Simulation summary

tetragonal Mg₃NpN₄ in No. 139 by r²SCAN → magnitude of ms(Np) with SOC 0.99 μB
tetragonal La₆InBi in No. 123 by r²SCAN → magnitude of ms(La) with SOC 0.25 μB, net μ_spin (SOC) 2.33 μB per formula unit
cubic GdYbAg₂ in No. 225 by r²SCAN → magnitude of ms(Gd) with SOC 7.17 μB
orthorhombic Ni₄Pt in No. 74 by r²SCAN → magnitude of ms(Ni) with SOC 0.85 μB, magnitude of ms(Pt) with SOC 0.34 μB, net μ_spin (SOC) 3.45 μB per formula unit